DFT results

We ran r²SCAN+D4 on MgAl4 [I4/m] and found that its N(E) within ~0.2 eV of EF is 0.392 states/eV per atom.

When In2GaAlN4 [P3m1] is calculated with DFT-PBEsol, the lowest zone-center optical phonon frequency (negative if imaginary) is 66.27 cm⁻¹.

We ran AM05 on fcc ruthenium and found that its N(E) within ~0.4 eV of EF is 1.110 states/eV per atom.

When TiAlSi [P3212] is calculated with N12, the formation enthalpy is -0.49 eV per atom.

When Ba2CaS3 [P-3m1] is calculated with DFT-r2SCAN, the average volume per atom is 29.6 Å^3/atom.

We ran AM05 on MoRh5 [P-62m] (in the unit cell of MoPd5) and found that its theoretical bandgap energy is 0.00 eV.

As measured, Ta2O5 (phase not stated) has an electronic permittivity of 4.84 (from refractive index squared) and a refractive index of 2.24 (single crystal, at 514.5 nm). When tantalum pentoxide (Ta2O5) [Pmmn] is calculated with DFT-r2SCAN, the average high-frequency dielectric constant is 4.713 and the long-wavelength index of refraction (isotropic average) is 2.171.

We ran DFT-PBEsol on L12 TiPd3 (-0.75% biaxial strain parallel to (111)) (remark: without LO-TO splitting) and found that its highest optical phonon frequency at Γ is 231 cm⁻¹.